MgZn3Se4 in P-43m, interstitial K, an ordered alloy / r2SCAN / Bader charge of the K atom in charge state +1 0.67 e
GaAl3P4 in P-43m, interstitial K, an ordered alloy / r2SCAN / Bader charge of the K atom in charge state +1 0.57 e
Ga7AlAs8 in F-43m, K on Ga's site, an ordered alloy, on the 24g site with 4 As neighbours at a mean 2.46 Å / r2SCAN / Bader charge of the K atom in charge state -1 0.72 e / Bader charge of the K atom in charge state -2 0.72 e
cubic BAs in F-43m, interstitial K / r2SCAN / Bader charge of the K atom in charge state +1 0.43 e